## 2H-silicon carbide (P6₃mc), arsenic-for-carbon substitution (As_C), 1 in 24
SCAN results
remark: doubtful: it includes the strain energy of another functional's geometry
substitution energy E_sub: 4.85 eV

## HfNbSnS₆ (P3m1), zirconium-for-hafnium substitution (Zr_Hf), 1 in 4
LDA results
remark: doubtful: it includes the strain energy of another functional's geometry
substitution energy E_sub: 0.04 eV

## calcite-type sodium nitrate, magnesium-for-sodium substitution (Mg_Na), 1 in 8
rSCAN results
remark: doubtful: it includes the strain energy of another functional's geometry
substitution energy E_sub: -0.14 eV

## tetragonal hafnium oxide, tin-for-hafnium substitution (Sn_Hf), under +0.75% of biaxial strain in the (001) plane, 1 in 8
r2SCAN+rVV10 results
remark: doubtful: it includes the strain energy of another functional's geometry
substitution energy E_sub: 6.18 eV